DFT results

With r²SCAN, we obtain for a (100)-oriented Zn4Cu2Sr9O14 surface in C2/m, monoclinic (terminated by O over SrO2) a surface energy of 0.69 J/m2.
With r²SCAN, we obtain for a (103)-oriented MoSi2-type CuHf2 surface in I4/mmm, tetragonal (terminated by CuHf2 over CuHf2) a surface energy of 1.95 J/m2.
With r2SCAN+rVV10, we obtain for a (102)-oriented CdHg2MgS4 surface in I-42m, tetragonal (terminated by CdHg2MgS4 over CdHg2MgS4) a surface energy of 0.52 J/m2.
Calculations on the (001) surface of MgCdZn2S4 in I-42m (ending in half a plane of Zn over 2 S) with r²SCAN yield a surface energy of 0.70 J/m2.
Calculations on a (010)-oriented wolframite-type TaGaO4 surface (terminated by 2 O over Ga) with r²SCAN yield a surface energy of 0.92 J/m2.
With r²SCAN, we obtain for a (001)-oriented Ba2CuB2O6 surface in C2/m, monoclinic (terminated by Ba over 2 O) a surface energy of 0.46 J/m2.
Calculations on a (011)-oriented Mn3B4 surface in Immm, orthorhombic (terminated by a half-occupied layer of Mn over Mn and B) with r²SCAN yield a surface energy of 2.84 J/m2.
Calculations on the (110) surface of Pd3Zn5 in Cmmm (ending in half a plane of Zn over Pd) with r²SCAN yield a surface energy of 1.38 J/m2.
Calculations on a (010)-oriented Na3ThP3O11 surface in P-1, triclinic (terminated by O over a half-occupied layer of Na and O) with r²SCAN yield a surface energy of 0.43 J/m2.
Calculations on a (001)-oriented FeMoTa4 surface in P4/mmm, tetragonal (terminated by a half-occupied layer of Fe over Ta) with r²SCAN yield a surface energy of 2.91 J/m2.
Calculations on the (010) surface of Ba2YCu5S6 in C2/m (ending in Ba2YCu5S6 over Ba2YCu5S6) with r²SCAN yield a surface energy of 0.71 J/m2.
Calculations on a (011)-oriented MnP-type RuP surface (terminated by P over Ru) with r²SCAN yield a surface energy of 1.26 J/m2.
With r2SCAN+rVV10, we obtain for a (100)-oriented ReO2F3 surface in P2_1/c, monoclinic (terminated by F over O) a surface energy of 0.15 J/m2.
Calculations on a (100)-oriented CuBi2KS4 surface in Cmc2_1, orthorhombic (terminated by a half-occupied layer of CuBi2KS4 over CuBi2KS4) with r²SCAN yield a surface energy of 0.37 J/m2.
Calculations on a (31-1)-oriented Mo2Ta2C3 surface in C2/m, monoclinic (terminated by Mo over Ta2C3) with r²SCAN yield a surface energy of 1.87 J/m2.
With r²SCAN, we obtain for the (301) surface of Ti5O2 in C2/c (ending in Ti5O2 over Ti5O2) a surface energy of 2.24 J/m2.